First-principles data

Measurements on SrSn(PO4)2 (phase not stated) find an optical gap of 3.76 eV (UV absorption edge, UV-Vis absorption). Calculations on SrSn(PO4)2 in C2/c with GW (G0W0 from r2SCAN) yield a calculated band gap of 7.27 eV.

With r2SCAN meta-GGA, we obtain for Nb₉Te₈ (niobium telluride) in P1, #1 a calculated band gap of 0.00 eV.

With HSE06 hybrid DFT, we obtain for GeTeSe in P1, #1 a calculated band gap of 0.84 eV.

Calculations on RbCa(CO3)F in P-6m2 with HSE06 hybrid DFT yield a calculated band gap of 6.15 eV.

With HSE06 hybrid DFT, we obtain for Na₂CoAuO₄ (sodium cobalt gold oxide) in Amm2, #38 a calculated band gap of 3.53 eV.

In experiments on Bi2Ti2O7 (pyrochlore, Fd-3m), the band gap is 2.8 eV (approximate). With GW (G0W0 from r2SCAN), we obtain for Bi₂Ti₂O₇ (bismuth titanium oxide) in C2/m, #12 a calculated band gap of 4.24 eV.

Calculations on Cs₃Rb₃VBr₈ (cesium rubidium vanadium bromide) in R3̄m, #166 with r2SCAN+U+rVV10 yield a calculated band gap of 2.78 eV.

With r2SCAN meta-GGA, we obtain for the Y-Sc-Pt compound YScPt in P6̄2m, #189 a calculated band gap of 0.00 eV.

With HSE06 hybrid DFT, we obtain for Tl6MgI2Br6 in Fm-3m a calculated band gap of 3.15 eV.

Calculations on Sr(SeH)Br in C2/m with HSE06 hybrid DFT yield a calculated band gap of 4.30 eV.

Calculations on Rb₃PrPm₂Te₆ (rubidium praseodymium promethium telluride) in C2/m, #12 with HSE06 hybrid DFT (remark: 4f levels left out) yield a calculated band gap of 1.91 eV.

With r2SCAN+rVV10, we obtain for RbAgNb4P2S20 in P1 a calculated band gap of 1.53 eV.